Calculated properties

scission of surface-bound CH3CH(C)NC(CH3)NCH(CH)CH3 into surface-bound CH3CH(C)NC(CH3)N and CH3CHCH on Co(0001) by RPBE//rev-vdW-DF2 → activation energy (Ea) relative to the adsorbed reactant state 1.17 eV
NH3/fluorinated rutile-TiO2(110) (F_t 5.2 nm⁻², F_br 5.2 nm⁻²), coverage 0.87 per nm², intact by r²SCAN+rVV10 (remark: the surface is metastable, as it has a lower form) → E_def,surf 1.00 eV, adsorbate preparation energy 0.01 eV, interaction energy of the strained adsorbate and surface in the distortion/interaction analysis -1.89 eV, adsorption energy contribution from nonlocal vdW correlation -0.17 eV, zero-point vibrational energy difference upon adsorption 0.16 eV, highest normal-mode wavenumber of the adsorbate in the harmonic approximation 3564 1/cm
β-Ga2O3 (C2/m), Ta on Ga's site, octahedral Ga site, charge +2, no free-carrier scattering, 1e20 defects/cm³, axes b < c < a by r²SCAN + T-matrix and Boltzmann transport (remark: this method missed its lab check on dopants that give free carriers; the defect's scattering is probably a little low) → κL along a at room temperature 10.8 W/mK, lattice contribution to the thermal conductivity along [010] at room temperature 16.8 W/mK, lattice thermal conductivity κL along c* at room temperature 13.6 W/mK
Co(0001) (clean) vs. a-SiO2 (4.1 OH nm⁻²), initial uptake of bis(cyclopentadienyl)dihydridomolybdenum with no inhibitor, precursor at 10 Pa by transition-state theory on rev-vdW-DF2//r²SCAN+rVV10 (no better than guessing on published processes) (remark: this method missed its lab check on sticking probabilities; first steps on ideal surfaces, not a film's selectivity; one patch of a glass that a learned potential made; the limits are for a further step that takes 1 s or no time; the slab has a lower form; this approach missed its lab check on selectivity; uptake on Co(0001) may be too high; uptake on SiO2 may be too high) → lower limit of log10 of the uptake-rate ratio Co(0001)/SiO2 at 150 °C 4.5, lower limit of log10 of the uptake-rate ratio Co(0001)/SiO2 at 250 °C 4.5, upper limit of the log10 uptake-rate ratio Co(0001)/SiO2 at 150 °C 7.5, upper limit of the log10 uptake-rate ratio Co(0001)/SiO2 at 250 °C 6.9
amorphous InGaZnO_x (In/Ga/Zn molar ratio 2/1/1), Zn atom (bonded to 4 O; to 5 O without the defect; 2.10 Å from the defect) at an O vacancy (charge +2; the missing O was bonded to 1 In, 1 Ga and 1 Zn; nearest metals Ga at 2.1 Å, Zn at 2.1 Å, In at 2.3 Å, In at 3.7 Å and In at 3.8 Å) by r²SCAN (remark: not checked against measurements; a learned potential made the glass; without the cell's charged background, about 0.2 eV higher per unit of positive charge; with the core hole its sign may differ) → initial-state ΔBE(Zn 1s) vs. the Zn mean in the defect-free film 0.73 eV, initial-state zinc 1s core-electron binding energy minus that of the same atom without the defect 1.01 eV
gaseous ZrF(NMe2)⁺, cation of: (dimethylamido)fluorozirconium by ωB97M-V//ωB97X-D3(BJ) → ground state multiplicity M 2
4H-SiC(0001) with all other sites capped by H, reaction B(CH3)3(g) → B(CH3)2* + CH3* (dissociative adsorption) at two neighbouring top atoms (bare Si and bare Si), 0.98 nm² cell by r²SCAN+rVV10 → transition-state interatomic distance of the B–Si bond made in the reaction 2.09 Å, transition-state interatomic distance of the C–Si bond made in the reaction 2.19 Å, transition-state interatomic distance of the B–C bond broken in the reaction 1.79 Å, lower bound on the imaginary frequency of the transition state 396 1/cm
hydroxylated α-Al2O3(0001) surface with 15.3 bridging OH groups per nm², band of the O-H stretch of hydrogen-bonded OH bonded to two Al (the higher in wavenumber of 2 such; 2 modes per cell) at the reacting site after the step O-H* + O-MoF5* → (O)2MoF4* + HF (earlier: MoF6 binds at O-H and loses F as HF), 1.4 nm² cell by rev-vdW-DF2 (remark: such values missed their lab check in r2SCAN+rVV10; the product may have lower forms) → harmonic freq. (intensity-weighted avg.) 3506 1/cm